First-principles data

amorphous InGaZnO4 of low density (5.53 g/cm³), O atom (bonded to 1 In, 1 Ga and 1 Zn; 3.85 Å from the defect) at interstitial H (charge -1; as a hydroxyl; nearest metals Ga at 2.3 Å, Zn at 2.6 Å, In at 2.8 Å, In at 2.8 Å and Zn at 2.9 Å)
functional: HSE06 on r2SCAN geometries
remark: such values missed their lab check; a learned potential made the glass; it may ionize in a larger cell; metals trap two of the electrons, and in HSE06 such forms are almost never as stable as charge +1; includes a lasting rearrangement of the glass
¹⁷O quadrupolar coupling constant C_Q: 5.71 MHz